First-principles data

With detailed balance with unit sticking on RPBE//rev-vdW-DF2, we obtain for SiO(ads) on Ru(10-15) (remark: the same calculation in rev-vdW-DF2 missed its lab check on binding energies) a log10 k_des(200 °C) in s⁻¹ of -19.9, a log10 k_des(300 °C) in s⁻¹ of -13.5 and a log10 k_des(400 °C) in s⁻¹ of -9.1.

With detailed balance with unit sticking on rev-vdW-DF2, we obtain for cyclo[CH2CH2CH2CH2CHCH]* on Mo(110) (remark: this method missed its lab check on binding energies) a log10 k_des(200 °C) in s⁻¹ of -1.2, a log10 k_des(300 °C) in s⁻¹ of 2.0 and a log10 k_des(400 °C) in s⁻¹ of 4.3.

Calculations on SiH2F2(ads) on the mixed Mo–Si termination of tetragonal MoSi2(110) with detailed balance with unit sticking on r²SCAN+rVV10//rev-vdW-DF2 (remark: the same calculation in rev-vdW-DF2 missed its lab check on binding energies) yield a log10 k_des(200 °C) in s⁻¹ of 1.2, a log10 k_des(300 °C) in s⁻¹ of 3.8 and a log10 k_des(400 °C) in s⁻¹ of 5.7.

With detailed balance with unit sticking on optB88-vdW//rev-vdW-DF2, we obtain for EtCpH* on Co(0001) (EtCpH: 1-ethylcyclopentadiene) (remark: the same calculation in rev-vdW-DF2 missed its lab check on binding energies) a log10 k_des(200 °C) in s⁻¹ of 1.0, a log10 k_des(300 °C) in s⁻¹ of 4.0 and a log10 k_des(400 °C) in s⁻¹ of 6.1.